DFT results

transition-state theory on RPBE run on a single W adatom on one layer of pseudomorphic Rh on Cu(111) (remark: not checked against measurements; the added element's arrangement is assumed; the prefactor is assumed, and may be tenfold off) finished: rate per path of the adatom exchange mechanism with a surface-layer atom at 25 °C = 0.0050 s⁻¹, rate per path of the adatom exchange mechanism with a surface-layer atom at 100 °C = 6.8 s⁻¹, rate per path of the adatom exchange mechanism with a surface-layer atom at 250 °C = 27000 s⁻¹, rate per path of the adatom exchange mechanism with a surface-layer atom at 400 °C = 2.9e+06 s⁻¹
LAK on r2SCAN geometries run on R3m InGaZnO4 with Sb substituted for 4% of the In atoms (4.9×10²⁰ cm⁻³), gallium and zinc occupying different crystal layers, neutral dopant superlattice, r2SCAN cell parameters of the undoped host, SOC excluded (remark: not checked against measurements) finished: theoretical in-gap impurity band centroid above the valence band edge = 1.63 eV, theoretical E_min − E_VBM for the impurity band in the gap = 1.44 eV, theoretical energy above the VBM of the top of the impurity band in the bandgap = 1.67 eV, electron occupancy of the impurity band in the bandgap = 100 %, Sb-projected weight of the in-gap impurity band = 31 %, proportion of the impurity-induced gap states on the antimony atom's nearest neighbours = 49 %
r²SCAN run on amorphous Ga2O3, Ga atom (bonded to 5 O; 3.06 Å from the defect) at an O vacancy holding one H (charge -1; as H on metal; the missing O was bonded to 3 Ga; nearest metals Ga at 1.9 Å, Ga at 1.9 Å, Ga at 2.0 Å, Ga at 2.6 Å and Ga at 3.2 Å) (remark: not checked against measurements; a learned potential made the glass; metals trap two of the electrons; without the cell's charged background, about 0.2 eV higher per unit of positive charge; with the core hole its sign may differ) finished: Ga 1s XPS binding energy shift (initial-state approximation) referenced to the mean of all Ga sites in the defect-free film = -0.05 eV, initial-state gallium 1s core-electron binding energy minus that of the same atom without the defect = -0.13 eV
optB88-vdW//rev-vdW-DF2 run on CH3/Al-terminated θ-CuAl2(001) with 3.3 dmap nm⁻² preadsorbed, 1.83 nm² cell, dmap: 1-dimethylamino-2-propoxide (remark: the same calculation in rev-vdW-DF2 missed its lab check on clean surfaces; the clean surface's cell may differ in width) finished: ΔΔE_ads vs. clean surface (positive = weaker binding) = -0.02 eV